Compound  Case  Method  Remark  Result
4-atom Ti cluster on β-Si₃N₄(101̄0) with 4.5 NH₂ and 4.5 NH per nm²  most favorable lying-down configuration  r²SCAN+rVV10  may include a change of the surface itself; the flat form isn't level  shortest Ti-Ti bond length in the cluster 2.44 Å; min. distance to a surface nitrogen atom 2.17 Å; cluster net charge from Bader analysis 1.65 e; ms of the cluster (Hirshfeld, net) 1.7 μ_B; E_adh (vs. isolated cluster at its as-adsorbed geometry, positive if bound) 4.78 eV
Ti_4 cluster on the clean RuAl(110) surface  lowest in energy among the heaped or upright isomers  GGA-PBEsol  -  shortest Ti-Ti bond length in the cluster 2.68 Å; min. distance to a surface ruthenium atom 2.26 Å; cluster net charge from Bader analysis 2.01 e; ms of the cluster (Hirshfeld, net) 3.4 μ_B; E_adh (vs. isolated cluster at its as-adsorbed geometry, positive if bound) 12.71 eV